{"compound": "(001)-oriented AsHfV surface", "space_group": "Pnma", "method": "r²SCAN", "surface energy γ [J m⁻²]": 2.06}
{"compound": "(1-11)-oriented Ca3CuNi4O32S8 surface", "space_group": "P-1", "method": "r2SCAN+U", "surface energy γ [J m⁻²]": 0.52}